DFT results

MgGeP2 in I-42d by derived from AMSET without the carriers' screening of phonons (r²SCAN's bands fitted to HSE06's, with spin-orbit coupling), and from the phonons' Boltzmann equation (r²SCAN) → figure of merit zT at 600 K and optimal electron doping, with κl scaled from its 300 K value 0.138
chalcopyrite CdSnP2 in I-42d by Boltzmann equation in r²SCAN+rVV10 → anisotropy factor κ_lat(max)/κ_lat(min) at T = 300 K from the BTE with the r2SCAN meta-GGA 1.02, lattice contribution to the thermal conductivity along the least conducting axis at 300 K, calculated by solving the BTE with the r²SCAN functional 16.57 W/(m·K), r2SCAN+vdW average phonon linewidth-to-frequency ratio at 300 K 0.5 %, direction-averaged lattice contribution to the thermal conductivity at 300 K from Boltzmann transport theory at the r2SCAN level 16.69 W/(m·K) [experiment: thermal conductivity 14 W/(m K) (chalcopyrite, 300 K)]
calcite-type VBO3 in R-3c by r2SCAN → formation enthalpy -2.64 eV/atom
orthorhombic MgGeN2 by r²SCAN+rVV10 → r2SCAN phonon thermal conductivity in the a direction at 300 K from Boltzmann transport theory 63.30 W/(m·K), κ_lat,b (300 K, BTE, r2SCAN) 67.07 W/(m·K), c-axis phonon thermal conductivity κph at T = 300 K (Boltzmann transport equation, r²SCAN meta-GGA) 68.73 W/(m·K), phonon mean free path at which the normalized cumulative κL reaches 0.5 (BTE with r2SCAN, T = 300 K) 283.2 nm, r2SCAN-BTE orientationally averaged lattice thermal conductivity at 300 K in the isotopically pure limit 73.42 W/(m·K), four-phonon scattering fraction for heat-carrying modes at 300 K from the Boltzmann transport equation with r2SCAN 1.9 %